BaAuO2 (P63/mmc); DFT-PBEsol; E<sub>f</sub> -1.40 eV atom⁻¹
Ca<sub>2</sub>CdI<sub>6</sub> (C2/m); rVV10; E<sub>f</sub> -1.63 eV atom⁻¹
BiSc<sub>3</sub>Te<sub>6</sub> (R3m); r2SCAN+rVV10; E<sub>f</sub> -1.11 eV atom⁻¹
Fr<sub>4</sub>ZnAsP (R3m); DFT-r2SCAN; E<sub>f</sub> -0.49 eV atom⁻¹
SnZrGe2O7 (C2); DFT-PBEsol; E<sub>f</sub> -2.08 eV atom⁻¹
BaMnSn (P4/nmm); DFT-r2SCAN; E<sub>f</sub> -0.55 eV atom⁻¹
LaMg2Si2 (I4/mmm); DFT-HSE06 (remark: doubtful: it includes the strain energy of another functional's geometry); E<sub>f</sub> -0.51 eV atom⁻¹
VNO2F6 (Cmmm); vdW-DF2; E<sub>f</sub> -2.15 eV atom⁻¹
Ti2CuAl3 (Pm); DFT-HSE06; E<sub>f</sub> -0.26 eV atom⁻¹
V<sub>4</sub>GaSnC<sub>2</sub> (P-6m2); r2SCAN-L; E<sub>f</sub> -0.44 eV atom⁻¹
Na2ZnSnSTe3 (Cm); DFT-r2SCAN; E<sub>f</sub> -0.68 eV atom⁻¹
Sc<sub>2</sub>ZnHfO<sub>6</sub> (R3); MACE-MPA-0+D3(BJ) (machine-learned potential); E<sub>f</sub> -3.28 eV atom⁻¹
SrSbPO<sub>6</sub> (P312); optPBE-vdW; E<sub>f</sub> -2.22 eV atom⁻¹
ReNi<sub>2</sub> (Cmcm); DFT-PBEsol; E<sub>f</sub> -0.06 eV atom⁻¹
ZnSc<sub>4</sub>C<sub>2</sub>S (P-6m2); DFT-r2SCAN; E<sub>f</sub> -1.02 eV atom⁻¹
Ga<sub>2</sub>Al<sub>2</sub>Bi<sub>3</sub>Sb (C2); DFT-PBEsol; E<sub>f</sub> 0.04 eV atom⁻¹
AgCuGa2Se2Te2 (C2); SevenNet-l3i5 (machine-learned potential); E<sub>f</sub> -0.36 eV atom⁻¹
LiZrRhSn (F-43m); RPA@r2SCAN; E<sub>f</sub> -0.83 eV atom⁻¹
CsK<sub>3</sub>Au<sub>2</sub>Bi<sub>2</sub> (Pm); mBEEF; E<sub>f</sub> -0.54 eV atom⁻¹
Y<sub>2</sub>PtGe (Amm2); DFT-r2SCAN; E<sub>f</sub> -1.20 eV atom⁻¹
ZrSn<sub>3</sub>O<sub>8</sub> (I-42m); DFT (LDA) (remark: doubtful: it includes the strain energy of another functional's geometry); E<sub>f</sub> -2.34 eV atom⁻¹
PtAu<sub>2</sub>Cu<sub>9</sub> (P-3m1); DFT-PBEsol; E<sub>f</sub> -0.08 eV atom⁻¹
TiSiC<sub>2</sub> (P6<sub>3</sub>mc); DFT-PBEsol; E<sub>f</sub> -0.12 eV atom⁻¹
BaTcN<sub>3</sub> (Cmcm); SevenNet-l3i5 (machine-learned potential); E<sub>f</sub> -0.42 eV atom⁻¹